First-principles data

Compound  Case  Method  Remark  Additional s electron count in the atom's sphere compared with its defect-free value
amorphous InGaZnO4 (a-InGaZnO4)  In atom (with a share of the trapped electrons; neighbours O at 2.09, 2.19, 2.24, 2.42 and 2.45 Å; nearest metal Zn at 2.76 Å; 4.7 Å from the defect) at interstitial H (charge -1; as a hydroxyl; nearest metals Zn at 2.4 Å, Ga at 2.5 Å, Ga at 2.7 Å, Zn at 2.9 Å and Zn at 2.9 Å)  r2SCAN  a learned potential made the glass; it may ionize in a larger cell; metals trap two of the electrons, and in HSE06 such forms are almost never as stable as charge +1  0.12
amorphous phase of In-Ga-Zn-O with 2:1:3 cation stoichiometry  In atom (with a share of the trapped electrons; neighbours O at 2.05, 2.27, 2.29 and 2.58 Å; nearest metal Zn at 2.59 Å; 4.78 Å from the defect) at an O vacancy holding one H (charge -1; as H on metal; the missing O was bonded to 2 In and 2 Zn; nearest metals Zn at 1.9 Å, In at 1.9 Å, Zn at 2.3 Å, In at 2.6 Å and Zn at 3.7 Å)  r2SCAN  a learned potential made the glass; it may ionize in a larger cell; metals trap two of the electrons, and in HSE06 such forms are almost never as stable as charge +1  0.19